HSE06 ΔSCF on r2SCAN geometries predicts that Y on Ga's site in zinc-blende GaP [F-43m] (charge 0, atom: P with 3 Ga at 2.34 Å and 1 Y at 2.63 Å, 2.6 Å from the defect) (remark: such values missed their lab check, which had only other elements; one k-point can split like atoms by about 0.3 eV) has a P 2p core-level shift relative to the perfect crystal of -0.51 eV.